DFT results

the three-pulse thermal ALD process for NiSi2 with Ni(CO)4 first, SiCl4 second and H2 third on Si-terminated NiSi2(111) (doses: 10 Pa for 2 s then 100 Pa for 10 s then 100 Pa for 10 s, with 5 s purges) was studied in a mean-field microkinetic model on r²SCAN+rVV10//rev-vdW-DF2 (worse than guessing on published processes) (remark: this model missed its lab check; growth from the precursor alone may be false; the model has no sink for the precursor's carbon, so any that stays limits growth; saturation is unsure, as dense layers rebuild the surface; unlimited, CVD-like growth from an endless supply of gas, off the film's composition), where its net Ni growth per cycle (300 °C) equals 1.1 atoms/nm², its net Si growth per cycle (300 °C) equals 0.00 atoms/nm², its net Ni growth per cycle (400 °C) equals 4.6 atoms/nm² and its net Si growth per cycle (400 °C) equals 0.058 atoms/nm².

thermal ALD of NiSi on Ni/Si-terminated NiSi(111) from NiCl2, then Si2H6 (doses: 10 Pa for 2 s then 100 Pa for 10 s, with 5 s purges) was studied in a mean-field microkinetic model on r²SCAN+rVV10//rev-vdW-DF2 (worse than guessing on published processes) (remark: this model missed its lab check; growth from the precursor alone may be false; some by-products' volatility is assumed; no growth of NiSi, with solid NiCl2 favoured; that may be false, as this functional puts deposition too far uphill; not yet steady), where its net Ni growth per cycle (100 °C) equals 0.041 atoms/nm² and its net Si growth per cycle (100 °C) equals 0.021 atoms/nm².

thermal ALD of Ni2Si on Ni-terminated δ-Ni2Si(100) (axes b < a < c) from Ni(iPr-dad)2, then SiH2I2 (doses: 10 Pa for 2 s then 100 Pa for 10 s, with 5 s purges, iPr-dad: 1,4-diisopropyl-1,4-diazabutadiene) was studied in a mean-field microkinetic model on r²SCAN+rVV10//rev-vdW-DF2 (worse than guessing on published processes) (remark: this model missed its lab check; growth from the precursor alone may be false; the model has no sink for the precursor's carbon, so any that stays limits growth; some by-products' volatility is assumed; saturation is unsure, as dense layers rebuild the surface; self-limited growth, off the film's composition, with solid C favoured; growth that counts as self-limited may still rise with the dose), where its net Ni growth per cycle (400 °C) equals 1.1 atoms/nm² and its net Si growth per cycle (400 °C) equals 2.2 atoms/nm².